| crystal | symmetry | system | method | remark | result |
|---|---|---|---|---|---|
| Ne | Im-3m, No. 229 | at 2 GPa | r2SCAN+D3(BJ) | doubtful: two programs disagree under rVV10 | V/N 14.1 Å3/atom |
| Lu6O12W | R-3, No. 148 | - | HSE12 | - | computed band gap 4.90 eV |